Cs10Ge4Te3 (No. 111) by r²SCAN+rVV10 -> mass density 4.12 g/cc, energy above the lowest-energy combination of other phases 44 meV/atom, cohesive energy (E_coh) 2.63 eV/atom
Y5Al3Se12 (No. 230) by r²SCAN+rVV10 -> mass density 4.71 g/cc, energy above the lowest-energy combination of other phases 56 meV/atom, cohesive energy (E_coh) 4.95 eV/atom
Al8B4C3 (No. 167) by DFT (r2SCAN) -> mass density 2.87 g/cc, energy above the lowest-energy combination of other phases 99 meV/atom, cohesive energy (E_coh) 5.18 eV/atom
Cs2La2Ti3O10 (I4/mmm) by r²SCAN+U -> mass density 5.66 g/cc, energy above the lowest-energy combination of other phases 0 meV/atom
Ti2AlB6 (No. 12) by DFT (r2SCAN) -> mass density 4.08 g/cc, energy above the lowest-energy combination of other phases 32 meV/atom, cohesive energy (E_coh) 6.29 eV/atom, DOS(EF) 0.25 per eV per atom
In (Cmce) by r²SCAN+rVV10 -> mass density 6.75 g/cc, energy above the lowest-energy combination of other phases -1 meV/atom, cohesive energy (E_coh) 2.65 eV/atom, DOS(EF) 0.22 per eV per atom; vs observed: In (I4/mmm): cohesive energy = 2.49 eV per atom (sublimation energy); In (face-centred tetragonal, I4/mmm): density = 7.29 g/cm³ (293 K, X-ray diffraction)
NaDyMgSe3 (No. 14) by DFT (r2SCAN) -> mass density 5.15 g/cc, energy above the lowest-energy combination of other phases 39 meV/atom
V7Hg2 (No. 139) by DFT (r2SCAN) -> mass density 9.08 g/cc, cohesive energy (E_coh) 3.68 eV/atom, DOS(EF) 0.886 per eV per atom
HfTi2O6 (C2/m) by r²SCAN+rVV10 -> mass density 5.38 g/cc, energy above the lowest-energy combination of other phases 83 meV/atom, cohesive energy (E_coh) 7.19 eV/atom
YZr12C8O8 (No. 166) by DFT (r2SCAN) -> mass density 5.75 g/cc, energy above the lowest-energy combination of other phases 102 meV/atom, cohesive energy (E_coh) 7.48 eV/atom, DOS(EF) 0.12 per eV per atom
Sr2TaAs3O12 (No. 162) by hybrid DFT (HSE06) -> mass density 5.50 g/cc, energy above the lowest-energy combination of other phases 28 meV/atom
VOsBe2 (No. 139) by DFT (r2SCAN) -> mass density 9.86 g/cc, cohesive energy (E_coh) 5.25 eV/atom, DOS(EF) 0.455 per eV per atom
NaLa2Th2B (P-3m1) by DFT (r2SCAN) -> mass density 6.76 g/cc, energy above the lowest-energy combination of other phases 156 meV/atom, cohesive energy (E_coh) 4.48 eV/atom, DOS(EF) 0.81 per eV per atom
aluminium telluride (No. 36) by DFT (r2SCAN) -> mass density 4.42 g/cc, energy above the lowest-energy combination of other phases 23 meV/atom, cohesive energy (E_coh) 3.34 eV/atom; vs observed: Al2Te3 (hexagonal): density = 4.5 g/cm³ (298 K); Al2Te3 (phase not stated): cohesive energy = 3.36 eV per atom (heats of formation)
Mn2Al2Si (No. 129) by DFT (r2SCAN) -> mass density 4.62 g/cc, energy above the lowest-energy combination of other phases 44 meV/atom, cohesive energy (E_coh) 3.94 eV/atom, DOS(EF) 0.39 per eV per atom
ordered InSb0.2As0.4P0.4 (No. 5) by r²SCAN+rVV10 -> mass density 5.35 g/cc, energy above the lowest-energy combination of other phases 14 meV/atom, cohesive energy (E_coh) 3.24 eV/atom